r²SCAN+rVV10 predicts that C$_{20}$H$_{34}$N$_6$NiO$_4$ (P$\bar{1}$) has a mean net atomic charge of N from Bader analysis of -1.12 e, a mean net atomic charge of H from Bader analysis of 0.08 e, a mean net atomic charge of Ni from Bader analysis of 1.21 e, a mean net atomic charge of C from Bader analysis of 0.40 e and a mean net atomic charge of O from Bader analysis of -1.27 e.
r2SCAN gives Y$_2$Ir$_4$Ge$_3$Si (P$\bar{4}$m2) a mean net atomic charge of Y from Bader analysis of 1.83 e, a mean net atomic charge of Ir from Bader analysis of -1.39 e, a mean net atomic charge of Ge from Bader analysis of 0.31 e and a mean net atomic charge of Si from Bader analysis of 0.96 e.